Calculated properties

Q: What does hybrid DFT (HSE06) give for AsGa4N3 (No. 8)?
A: The average DOS within approximately ±0.4 eV of the Fermi level is 0.039 states/eV per atom.

Q: What does hybrid DFT (HSE06) give for Cu6ZnO8 (I4/mmm)?
A: The average DOS within approximately ±0.4 eV of the Fermi level is 0.354 states/eV per atom.